We ran optB88-vdW//rev-vdW-DF2 on MoOCl4 adsorbed on the Mo(110) surface precovered with 10.7 × 10^14 CO/cm² (A = 1.12 nm²) (remark: the same calculation in rev-vdW-DF2 missed its lab check on clean surfaces; a pose with a barely broken bond is lower; an adsorbed state may be short-lived; it may split as it lands) and found that its energy of adsorption (negative = exothermic) is -0.52 eV.
We ran r²SCAN+rVV10//rev-vdW-DF2 on adsorbed SiI on the Si-terminated (111) surface of NiSi2 at a preadsorbed Si coverage of 15.6 atoms nm⁻² (A = 1.15 nm²) (remark: the same calculation in rev-vdW-DF2 missed its lab check on clean surfaces; the surface itself rearranges) and found that its formation energy relative to SiH4(g), HI(g) and H2(g) is -0.41 eV and its change in adsorption energy relative to the clean surface (positive = weaker binding) is 0.63 eV.
When the reaction HBr(g) → HBr(surface, split or whole) on initially bare α-Al2O3(1-102), after adsorbing 1.6 HBr per nm² (1.22 nm² cell) is calculated with r²SCAN+rVV10 (remark: not checked against measurements), the ΔE_r averaged over coverage from 0 to this value is -2.07 eV and the incremental reaction energy, averaged from 0.8 per nm² up to this coverage is -2.09 eV.
When an O atom (neighbours Ga at 1.87 Å (which has 4 O), Ga at 2.12 Å (5 O), In at 2.16 Å (4 O), In at 2.38 Å (5 O); 2.46 Å from the defect) at interstitial H (charge -1; as H on metal; nearest metals In at 1.9 Å, In at 2.0 Å, Ga at 2.7 Å, In at 3.2 Å and In at 3.2 Å) in amorphous In-Ga-O with In:Ga = 3:1 is calculated with LAK on r²SCAN geometries (remark: such values missed their lab check; a learned potential made the glass; usually not the lowest form at this charge; includes a lasting rearrangement of the glass; the sign means little, as η is near 1), the ¹⁷O NMR quadrupolar coupling parameter C_Q is 2.50 MHz and the asymmetry parameter of the nuclear quadrupole interaction is 0.91.
When N on O's site near the interface of SiO2 on Si(001) (1.3 Å into the amorphous SiO2 from interface 2, at a site bonded to 2 Si) is calculated with HISS (remark: one site in one model; one charge is only metastable; includes a wider rearrangement of the stack; the same calculation in HSE06 missed its lab check), the defect level (+1/0) above E_V of silicon is -0.47 eV.
When gaseous NClBr (name: bromochloronitrogen) is calculated with binary-encounter-Bethe (BEB) theory on G0W0 levels//ωB97X-D3(BJ) (remark: not checked against measurements), the electron impact energy at maximum σ_ion is 70 eV.
When one impact of a neutral 50 eV Ar atom on (0001) face of β-Si3N4 with 6.0 × 10¹⁴ NH2/cm² and 6.0 × 10¹⁴ NH/cm² (incident along the normal, on a line that passes 1.55 Å from H 0.1 Å above the top and 0.40 Å from H 0.8 Å below the top, slab at 0 K, at the moment of the greatest force on the projectile) is calculated with r²SCAN+rVV10 on r²SCAN geometries (remark: not checked against measurements; one trajectory, not a mean), the potential energy change ΔE_pot from the resting slab and far-off projectile is 15.17 eV.
We ran HSE06 on r²SCAN+rVV10 geometries on rock salt ZnO with Co on 4.17% of the cation sites (stress-free, one quasi-random Zn46Co2O48 cell) (remark: the same calculation in r2SCAN+rVV10 missed its lab check; a structure has almost no gap, so the k-mesh may be too coarse) and found that its relative energy with respect to the wurtzite phase is 255.6 meV per formula unit.